* monoclinic (P21/c) Hf0.5Zr0.5O2 with Sr on 3.12% of the cation sites and compensating vacancies on 1.56% of the O sites, stress-free, one quasi-random Zr16Hf15SrO63 cell: LDA (remark: not checked against measurements) mean electronic dielectric constant 5.08
* 4H-SiC (P63mc) with Sb on 2.08% of the C sites (1.0×10²¹ cm⁻³), periodic array of neutral dopants, site beside 4 Si (hexagonal), at the undoped r2SCAN lattice, site symmetry 3m, no spin-orbit coupling: HSE06 on r2SCAN geometries (remark: not checked against measurements; another form is close in energy, and other methods may prefer it) dopant-induced energy shift of the lowest-lying state split from the valence-band edge -0.360 eV, spectral weight of the lowest sublevel of the split valence band edge 31 %, shift caused by doping in the second lowest of the levels split from the top of the valence band 0.251 eV, spectral weight (SW) of the second lowest of the levels split from the top of the valence band 63 %
* AlMe2Cl adsorbed on β-Si3N4(0001) with 6.0 OH and 6.0 NH per nm², coverage 0.67 per nm², intact: ωB97M-V//r2SCAN+rVV10 (remark: not checked against measurements; the surface is metastable, as it has a lower form; a bond of the surface opens) ΔE_ads relative to ½ [Al(CH3)2Cl]2(g) -0.88 eV
* pristine Ru(0001), C atom (in C8H10O2Ru; bonded to 3 H and C; one of 2 alike) of the adsorbed product of the step Ru(dmbd)(CO)3 → Ru(dmbd)(CO)2* + CO* (dmbd = 2,3-dimethylbutadiene), coverage 0.99 per nm²: r2SCAN on r2SCAN+rVV10 geometries (remark: the product may have lower forms) Bader effective charge of carbon in the ground state 0.03 e, peak-to-peak variation of the initial-state carbon 1s shift among like atoms 0.16 eV
* gaseous Mo(NtBu)H2, name: (tert-butylimido)dihydridomolybdenum: binary-encounter-Bethe (BEB) theory on Hartree-Fock orbitals with an ωB97M-V threshold (remark: not checked against measurements; Hartree-Fock's electronic state may differ from DFT's) maximum total electron ionization cross section σ_max 17.6 Å², electron energy at the ionization cross section maximum 74 eV
* polar orthorhombic (Pca21) Hf0.5Zr0.5O2 with Sc on 6.25% of the cation sites and compensating vacancies on 1.56% of the O sites, stress-free, one quasi-random Hf15Zr15Sc2O63 cell, uniform polarization reversal with the polar and spacer layers swapping roles: r2SCAN (remark: not checked against measurements; another path to the same state is lower) ΔEsw (switching barrier) 78.7 meV per formula unit
* alpha-Al2O3, Ta interstitial (Ta_i): DD-RSH-CAM (remark: a lower state may be missing; a further charge may be stable; this method missed its lab check) lowest stable charge state q -3 e
* amorphous indium gallium zinc oxide with an atomic ratio of In:Ga:Zn = 1:1:2, In atom (bonded to 5 O; 3.91 Å from the defect) at interstitial H (charge -1; as H on metal; nearest metals Zn at 1.6 Å, Zn at 1.9 Å, Zn at 2.6 Å, Ga at 2.8 Å and Zn at 3.2 Å): LAK on r2SCAN geometries (remark: such values missed their lab check, which had only other elements; a learned potential made the glass; usually not the lowest form at this charge) ¹¹⁵In nuclear quadrupole coupling constant (C_Q) -115 MHz
* HF + Ge(OH)3(OGeF2(OH)) → GeF3(OH) + Ge(OH)4 (in water), undissociated molecules at 1 mol/L in pure water, no explicit solvent: DLPNO-CCSD(T)/CBS//B3LYP-D4 plus ωB97M-V/SMD solvation (remark: checked against only a few measurements; the continuum hydrates HF too weakly) Gibbs free energy change for the reaction at 25 °C -8.1 kJ/mol
* the reaction CH2CCH2* + O* → CH2CCH* + OH* on Mo(321): rev-vdW-DF2 (remark: this method missed its lab check) energy barrier measured from the isolated adsorbed reactants 1.13 eV
* SiH2* on Co/Si-terminated CoSi(100): rev-vdW-DF2 (remark: this method missed its lab check) ΔE_form (ref. SiH4(g) and H2(g)) -0.95 eV
* amorphous InGaZnO4 of low density (5.53 g/cm³), In atom (bonded to 5 O at 2.09 to 2.42 Å), defect-free, quenched sample 2: HSE06 on r2SCAN geometries (remark: such values missed their lab check, which had only other elements; a learned potential made the glass) ¹¹⁵In nuclear quadrupole coupling constant (C_Q) -220 MHz
* dissociative electron ionisation of an isolated CF2ClI molecule giving neutral CF2Cl, I⁺ and 2 outgoing electrons: B2GP-PLYP-D3(BJ)//ωB97X-D3(BJ) (remark: this method's mean absolute error is over its lab check's limit) minimum energy thermochemically required for the reaction at 0 K 12.26 eV
* Pca21-phase Hf0.5Zr0.5O2 doped with 3.12% La and 3.12% Gd (cation-site basis) and containing 1.56% compensating O vacancies (O-site basis), stress-free, one quasi-random Hf15Zr15LaGdO63 cell: r2SCAN mean static dielectric constant at fixed strain 24.2, εa at fixed strain (static, long axis) 21.2, strain-clamped static dielectric constant εbb 25.5, low-frequency dielectric constant along [001], the polar axis, at constant strain 25.9
* reactant complex of the gas-phase reaction HfI4 + cyclo[NHSiH2NHSiH2] → Hf(cyclo[NSiH2NHSiH2])I3 + HI, singlet; second reactant: a molecular model of a silazane ring of two Si; surface modeled: silicon nitride: ωB97X-D3(BJ) Hirshfeld fragment charge (first reactant) -0.12 e
* the aqueous cleavage of the Sb-O bond of Sb(OH)2-OSb(OH)2 (a cluster model of the native oxide of a III-V compound of Sb) by OH⁻, 3 further explicit waters, etchant at 1 mol/L, associative path: ωB97M-V/SMD//B3LYP-D4 (remark: this method missed its lab check) largest free energy barrier at 25 °C measured from the reactants or any preceding minimum 26.1 kJ/mol, log10 of the per-bond transition state theory rate in s⁻¹ at 25 °C in 1 M etchant 8.2, log10 of the bimolecular Eyring rate constant per bond (L mol⁻¹ s⁻¹, 25 °C, dilute limit) 8.2
* I2 surface species on an Al3Ta(110) slab with aluminum termination: optB88-vdW//rev-vdW-DF2 (remark: the same calculation in rev-vdW-DF2 missed its lab check; some starts fell apart, so it may be short-lived) ΔE_ads (negative for stable adsorption) -1.51 eV, ΔE_form (ref. HI(g) and H2(g)) -1.55 eV
* Ga-Zn-O in the amorphous phase (Ga:Zn at. ratio 1:1), H atom (neighbours Zn at 1.70 Å (which has 3 O), Ga at 1.82 Å (4 O), Zn at 2.09 Å (3 O); nearest O at 2.44 and 2.45 Å) at an O vacancy holding two H (charge 0; as two H on metals; the missing O was bonded to 2 Ga and 1 Zn; nearest metals Ga at 1.8 Å, Zn at 1.9 Å, Ga at 2.2 Å, Zn at 3.2 Å and Ga at 3.2 Å): r2SCAN (remark: such values missed their lab check, which had only other elements; a learned potential made the glass) NQCC C_Q for ²H -0.042 MHz, quadrupolar asymmetry parameter ηQ 0.56
* one Ir atom on free-standing pristine monolayer 1H-WSe2, at 6% biaxial tension: rev-vdW-DF2 on r2SCAN+rVV10 geometries (remark: not checked against measurements) through-sheet diffusion barrier from the deepest site 1.49 eV
* rutile-phase TiO2 containing 2 V in place of Ti and 2 N in place of O per 8 formula units, lowest arrangement found, stress-free, space group P1, the ideal rutile cell's axes a ≤ b: PBEsol on r2SCAN+rVV10 geometries (remark: not checked against measurements) avg. O Born effective charge (BEC, aa component) -3.04 e, average Z*bb(O) -3.02 e, avg. O Born effective charge (BEC, cc component) -3.49 e, avg. N Born effective charge (BEC, aa component) -2.54 e, average Z*bb(N) -2.34 e, avg. N Born effective charge (BEC, cc component) -3.23 e
* Ga-Zn-O in the amorphous phase (Ga:Zn at. ratio 5:1), O atom (neighbours Ga at 1.85 Å (which has 5 O), Ga at 1.89 Å (5 O), Ga at 1.89 Å (5 O); 3.82 Å from the defect) at an O vacancy holding one H (charge -1; as H on metal; the missing O was bonded to 2 Ga and 1 Zn; nearest metals Ga at 1.2 Å, Ga at 1.8 Å, Zn at 2.5 Å, Ga at 3.3 Å and Ga at 3.3 Å): HSE06 on r2SCAN geometries (remark: such values missed their lab check; a learned potential made the glass; metals trap two of the electrons, and in HSE06 such forms are almost never as stable as charge +1; the sign means little, as η is near 1) ¹⁷O quadrupolar coupling constant C_Q 3.97 MHz, quadrupolar asymmetry parameter ηQ 0.91
* hydroxylated m-ZrO2(-111) with 4.5 bridging OH/nm², reaction O-H* + MoCl5 → O-MoCl4* + HCl at a full inhibitor layer of aniline (bound by aniline + OH* → C6H6N* + H2O; 2.3 per nm²), 1.33 nm² cell, gas at 10 Pa: transition-state theory on optB88-vdW//r2SCAN+rVV10 (remark: not checked against measurements; from a constrained structure, not a true saddle; the separated products may be too high; with estimated vibrations) log10(r_net / s⁻¹) per site at 250 °C, competing reactions neglected 0.3, log10(r_net / s⁻¹) per site at 400 °C, competing reactions neglected 2.8, log10(r_net / s⁻¹) per site at 550 °C, competing reactions neglected 2.5
* pristine Rh(111), Si atom (bonded to O and 3 C) of intact adsorbed SiMe3(OMe), coverage 1.01 per nm²: PBEsol ΔSCF on r2SCAN+rVV10 geometries (remark: its lab check passed, but had no case like this; the hole is probably overscreened in this small cell) Si 2p3/2 BE (vs. EF, one-point calibration to experiment) 100.91 eV
* In-Zn-O in the amorphous phase (In:Zn at. ratio 1:5), O atom (neighbours Zn at 1.90 Å (which has 3 O), Zn at 1.94 Å (4 O), Zn at 2.00 Å (4 O), In at 2.26 Å (5 O); 2.7 Å from the defect) at an O vacancy holding two H (charge +1; as two H on metals; the missing O was bonded to 4 Zn; nearest metals Zn at 1.8 Å, Zn at 1.9 Å, Zn at 2.3 Å, Zn at 2.4 Å and Zn at 3.1 Å): r2SCAN (remark: a learned potential made the glass; the structure isn't a minimum in HSE06; this form is never the stable one in HSE06) atomic s spin population ρs in the PAW sphere 0.001 electrons, on-site p spin magnetisation within the PAW radius 0.066 electrons